Calculated properties

PBEsol, with HSE06's band energies run on BaZnO2 (P3121) finished: electron weighted mobility μw (mobility × DOS mass^(3/2)) = 16 cm²/(V s), μn (∥ c) = 72 cm²/(V s)
r2SCAN run on HfZrN (Cmmm) finished: density ρ = 9.97 g/cm³, decomposition energy (negative if stable) = 9 meV/atom, cohesive energy = 6.98 eV/atom, electronic density of states at the Fermi level N(EF) = 0.41 per eV per atom